Simulation summary

tetragonal Tl₅S₂I (space group I4/mcm)
functional: r2SCAN+rVV10
computed band gap: 0.97 eV

monoclinic Na₃NbSbO₁₄P₃ (space group Cc)
functional: HSE06
computed band gap: 3.91 eV

BaPtAl (space group P213)
functional: r²SCAN
computed band gap: 0.00 eV

trigonal Mo₂B₇ (space group P3̄m1)
functional: r²SCAN
computed band gap: 0.00 eV

trigonal SmLiSe₂ (space group P3m1)
functional: r2SCAN+rVV10
remark: 4f levels left out
computed band gap: 2.39 eV

orthorhombic Gd₂SrB₂N₄ (space group Immm)
functional: r²SCAN
computed band gap: 0.00 eV

Tl3(BH4)Cl2 (space group P3m1)
functional: DD-r2SCANH with spin-orbit coupling
computed band gap: 4.13 eV

ZnAlSbSe (space group Pmm2)
functional: HSE06
computed band gap: 0.78 eV